DFT results

| crystal | case | functional | remark | result |
|---|---|---|---|---|
| clean Pt(111) single-crystal surface | ordered monolayer of the carboxylic acid C7H5F9O2 (R-COOH → RCOO* + ½ H2, R = 1H,1H,2H,2H-perfluorohexyl), 3.75 molecules per nm², 1 per cell | rev-vdW-DF2 | this kind of calculation missed its lab check; such changes were mostly too negative | change in work function on coating 0.02 eV |
| bare θ-TaN(0001), ending in Ta | ordered monolayer of the thiol C18H38S (R-SH → RS* + ½ H2, R = octadecyl), 4.48 molecules per nm², 1 per cell | BEEF-vdW on rev-vdW-DF2 geometries | this kind of calculation missed its lab check; such changes were mostly too negative | change in work function on coating -1.86 eV |
| clean TiN(100) surface | ordered monolayer of the thiol C12H23F3S (R-SH → RS* + ½ H2, R = 12,12,12-trifluorododecyl), 4.48 molecules per nm², 2 per cell | r2SCAN+rVV10 on rev-vdW-DF2 geometries | this kind of calculation missed its lab check; such changes were mostly too negative | change in work function on coating 2.98 eV |
| clean Al(111) single-crystal surface | ordered monolayer of the alkyne C12H5F17 (R-C≡CH → RCC* + ½ H2, R = 1H,1H,2H,2H-perfluorodecyl), 3.63 molecules per nm², 1 per cell | r2SCAN+rVV10 on rev-vdW-DF2 geometries | this kind of calculation missed its lab check; such changes were mostly too negative; a thicker slab binds a little more weakly | change in work function on coating 0.37 eV |
| clean GaN(10-10) surface | ordered monolayer of the phosphonic acid C7H9O3P (R-PO(OH)2 → RPO3H* + H*, R = benzyl, H* on a surface anion), 4.06 molecules per nm², 2 per cell | optB88-vdW on rev-vdW-DF2 geometries | this kind of calculation missed its lab check; such changes were mostly too negative; protons moved, so the layer isn't quite the equation's product | change in work function on coating (the step in the vacuum level, with no band bending) 0.62 eV |
| bare RuAl(110) | ordered monolayer of the thiol C12H26S (R-SH → RS* + ½ H2, R = dodecyl), 3.99 molecules per nm², 1 per cell | BEEF-vdW on rev-vdW-DF2 geometries | this kind of calculation missed its lab check; r2SCAN+rVV10's magnetism here may be an artefact; such changes were mostly too negative | change in work function on coating -1.12 eV |
| clean Au(111) single-crystal surface | ordered monolayer of the phosphonic acid C7H9O3P (R-PO(OH)2 → RPO3H* + ½ H2, R = benzyl), 3.92 molecules per nm², 2 per cell | rev-vdW-DF2 | this kind of calculation missed its lab check; such changes were mostly too negative; without the herringbone reconstruction | change in work function on coating -0.68 eV |
| bare tetragonal SrTiO3(001), SrO-ended | ordered monolayer of the amine C10H6F17N (R-NH2 → RNH2*, R = 1H,1H,2H,2H-perfluorodecyl), 3.3 molecules per nm², 1 per cell | optB88-vdW on rev-vdW-DF2 geometries | this kind of calculation missed its lab check; such changes were mostly too negative | change in work function on coating (the step in the vacuum level, with no band bending) -0.35 eV |
| clean Ir(111) single-crystal surface | ordered monolayer of the phosphonic acid C12H24F3O3P (R-PO(OH)2 → RPO3H* + ½ H2, R = 12,12,12-trifluorododecyl), 3.93 molecules per nm², 1 per cell | optB88-vdW on rev-vdW-DF2 geometries | this kind of calculation missed its lab check; such changes were mostly too negative; noisy by about 0.05 eV | change in work function on coating -1.04 eV |
| bare wurtzite ZnO(10-10) | ordered monolayer of the alcohol C10H5F17O (R-OH → RO* + H*, R = 1H,1H,2H,2H-perfluorodecyl, H* on a surface anion), 2.98 molecules per nm², 1 per cell | rev-vdW-DF2 | this kind of calculation missed its lab check; such changes were mostly too negative; protons moved, so the layer isn't quite the equation's product | change in work function on coating (the step in the vacuum level, with no band bending) 0.11 eV |
| bare β-Ga2O3(010) | ordered monolayer of the carboxylic acid C9H18O2 (R-COOH → RCOO* + H*, R = octyl, H* on a surface anion), 4.37 molecules per nm², 3 per cell | optB88-vdW on rev-vdW-DF2 geometries | this kind of calculation missed its lab check; such changes were mostly too negative | change in work function on coating (the step in the vacuum level, with no band bending) -1.93 eV |
| bare CoSi2(111), ending in a Si-Co-Si trilayer | ordered monolayer of the amine C12H27N (R-NH2 → RNH2*, R = dodecyl), 5.47 molecules per nm², 2 per cell | optB88-vdW on rev-vdW-DF2 geometries | this kind of calculation missed its lab check; such changes were mostly too negative; noisy by about 0.05 eV; not every molecule is bonded to the surface | change in work function on coating -2.67 eV |
| clean Ta(110) single-crystal surface | ordered monolayer of C6H6O (R-OH → RO* + ½ H2, R = phenyl), 3.72 molecules per nm², 2 per cell | optB88-vdW on rev-vdW-DF2 geometries | this kind of calculation missed its lab check; such changes were mostly too negative; noisy by about 0.05 eV; a ring has leant over, and binds through its carbons | change in work function on coating -1.83 eV |
| Si(100)-(2×1):H with one H per dimer Si | ordered monolayer of the alkene C9H10 (Si-H* + R-CH=CH2 → Si-CH2CH2R*, R = benzyl), 3.38 molecules per nm², 2 per cell | r2SCAN+rVV10 on rev-vdW-DF2 geometries | this kind of calculation missed its lab check; such changes were mostly too negative | change in work function on coating (the step in the vacuum level, with no band bending) -0.55 eV |
| bare Ag(111) | ordered monolayer of the sulfonic acid C8H18O3S (R-SO3H → RSO3* + ½ H2, R = octyl), 3.97 molecules per nm², 2 per cell | optB88-vdW on rev-vdW-DF2 geometries | this kind of calculation missed its lab check; such changes were mostly too negative; noisy by about 0.05 eV | change in work function on coating -0.99 eV |
| clean Cu(100) single-crystal surface | ordered monolayer of the carboxylic acid C12H22O2 (R-COOH → RCOO* + ½ H2, R = undec-10-enyl), 3.94 molecules per nm², 1 per cell | BEEF-vdW on rev-vdW-DF2 geometries | this kind of calculation missed its lab check; such changes were mostly too negative | change in work function on coating -0.32 eV |
| bare NiAl(110) | ordered monolayer of the amine C10H6F17N (R-NH2 → RNH2*, R = 1H,1H,2H,2H-perfluorodecyl), 2.89 molecules per nm², 1 per cell | rev-vdW-DF2 | this kind of calculation missed its lab check; such changes were mostly too negative | change in work function on coating -0.87 eV |
| clean Ru(0001) single-crystal surface | ordered monolayer of the sulfonic acid C10H5F17O3S (R-SO3H → RSO3* + ½ H2, R = 1H,1H,2H,2H-perfluorodecyl), 2.27 molecules per nm², 1 per cell | r2SCAN+rVV10 on rev-vdW-DF2 geometries | this kind of calculation missed its lab check; such changes were mostly too negative | change in work function on coating -0.84 eV |
| TiO2(101) (anatase, clean surface) | ordered monolayer of the carboxylic acid C8H8O2 (R-COOH → RCOO* + H*, R = benzyl, H* on a surface anion), 5.17 molecules per nm², 2 per cell | r2SCAN+rVV10 on rev-vdW-DF2 geometries | this kind of calculation missed its lab check; such changes were mostly too negative | change in work function on coating (the step in the vacuum level, with no band bending) -0.73 eV |
| clean AlN(10-10) surface | ordered monolayer of the carboxylic acid C8H8O2 (R-COOH → RCOO* + H*, R = benzyl, H* on a surface anion), 4.32 molecules per nm², 2 per cell | r2SCAN+rVV10 on rev-vdW-DF2 geometries | this kind of calculation missed its lab check; such changes were mostly too negative | change in work function on coating (the step in the vacuum level, with no band bending) -0.75 eV |
| bare WC(0001), ending in W | ordered monolayer of the phosphonic acid C8H19O3P (R-PO(OH)2 → RPO3H* + ½ H2, R = octyl), 4.55 molecules per nm², 1 per cell | r2SCAN+rVV10 on rev-vdW-DF2 geometries | this kind of calculation missed its lab check; such changes were mostly too negative | change in work function on coating -3.06 eV |
| clean monoclinic ZrO2(-111) | ordered monolayer of the phosphonic acid C12H24F3O3P (R-PO(OH)2 → RPO3H* + H*, R = 12,12,12-trifluorododecyl, H* on a surface anion), 2.25 molecules per nm², 1 per cell | optB88-vdW on rev-vdW-DF2 geometries | this kind of calculation missed its lab check; such changes were mostly too negative; protons moved, so the layer isn't quite the equation's product | change in work function on coating (the step in the vacuum level, with no band bending) 0.00 eV |
| unpassivated (110) face of rutile-structured GeO2 | ordered monolayer of the carboxylic acid C5H10O2 (R-COOH → RCOO* + H*, R = butyl, H* on a surface anion), 2.8 molecules per nm², 1 per cell | rev-vdW-DF2 | this kind of calculation missed its lab check; sensitive to the slab's thickness; such changes were mostly too negative | change in work function on coating (the step in the vacuum level, with no band bending) -2.46 eV |
| bare Rh(111) | ordered monolayer of the thiol C6H5F9S (R-SH → RS* + ½ H2, R = 1H,1H,2H,2H-perfluorohexyl), 3.22 molecules per nm², 2 per cell | r2SCAN+rVV10 on rev-vdW-DF2 geometries | this kind of calculation missed its lab check; such changes were mostly too negative | change in work function on coating -0.09 eV |
| unpassivated (0001) face of hexagonal La2O3 | ordered monolayer of the carboxylic acid C13H26O2 (R-COOH → RCOO* + H*, R = dodecyl, H* on a surface anion), 3.74 molecules per nm², 2 per cell | BEEF-vdW on rev-vdW-DF2 geometries | this kind of calculation missed its lab check; such changes were mostly too negative; includes a rearrangement of the surface | change in work function on coating (the step in the vacuum level, with no band bending) -0.87 eV |
| unpassivated (110) face of rutile-structured SnO2 | ordered monolayer of the amine C12H27N (R-NH2 → RNH2*, R = dodecyl), 4.66 molecules per nm², 2 per cell | optB88-vdW on rev-vdW-DF2 geometries | this kind of calculation missed its lab check; sensitive to the slab's thickness; such changes were mostly too negative; not every molecule is bonded to the surface | change in work function on coating (the step in the vacuum level, with no band bending) -2.38 eV |
| bare tetragonal W2N(001), of the β-Mo2N type | ordered monolayer of the amine C18H39N (R-NH2 → RNH2*, R = octadecyl), 5.46 molecules per nm², 1 per cell | rev-vdW-DF2 | this kind of calculation missed its lab check; such changes were mostly too negative; its size may be too small, as electrons can leak through the layer | change in work function on coating -2.56 eV |
| bare monoclinic HfO2(001) | ordered monolayer of the carboxylic acid C12H25NO2 (R-COOH → RCOO* + H*, R = 11-aminoundecyl, H* on a surface anion), 3.79 molecules per nm², 1 per cell | BEEF-vdW on rev-vdW-DF2 geometries | this kind of calculation missed its lab check; such changes were mostly too negative; the surface may rebuild to a lower form; includes a rearrangement of the surface | change in work function on coating (the step in the vacuum level, with no band bending) -2.69 eV |
| clean Ni(111) single-crystal surface | ordered monolayer of the phosphonic acid C12H27O3P (R-PO(OH)2 → RPO3H* + ½ H2, R = dodecyl), 4.81 molecules per nm², 1 per cell | r2SCAN+rVV10 on rev-vdW-DF2 geometries | this kind of calculation missed its lab check; such changes were mostly too negative | change in work function on coating -1.18 eV |
| clean Pd(111) single-crystal surface | ordered monolayer of the amine C8H19N (R-NH2 → RNH2*, R = octyl), 3.81 molecules per nm², 1 per cell | r2SCAN+rVV10 on rev-vdW-DF2 geometries | this kind of calculation missed its lab check; r2SCAN+rVV10's magnetism here may be an artefact; such changes were mostly too negative | change in work function on coating -2.74 eV |
| clean MgO(100) surface | ordered monolayer of the phosphonic acid C6H7O3P (R-PO(OH)2 → RPO3H* + H*, R = phenyl, H* on a surface anion), 4.55 molecules per nm², 2 per cell | BEEF-vdW on rev-vdW-DF2 geometries | this kind of calculation missed its lab check; such changes were mostly too negative; protons moved, so the layer isn't quite the equation's product; the molecules pull a cation off the surface, and may etch it | change in work function on coating (the step in the vacuum level, with no band bending) -0.73 eV |